r²SCAN + T-matrix and Boltzmann transport gives Co on C's site in 4H-SiC (space group P63mc) (4H polytype, quasi-cubic (k) C site, charge +1, Co relaxed off the site, like an interstitial beside a vacancy, no free-carrier scattering, 1e20 defects/cm³) (remark: this method missed its lab check on dopants that give free carriers; the defect's scattering is probably a little low) a mean inverse phonon lifetime at 2 THz from defect-induced force-constant changes alone of 0.88 ns⁻¹, a mean inverse phonon lifetime at 3 THz from defect-induced force-constant changes alone of 8.9 ns⁻¹, a mean inverse phonon lifetime at 4 THz from defect-induced force-constant changes alone of 150 ns⁻¹, a mean inverse phonon lifetime at 6 THz from defect-induced force-constant changes alone of 49 ns⁻¹, a mean inverse phonon lifetime at 8 THz from defect-induced force-constant changes alone of 150 ns⁻¹ and a mean inverse phonon lifetime at 12 THz from defect-induced force-constant changes alone of 140 ns⁻¹.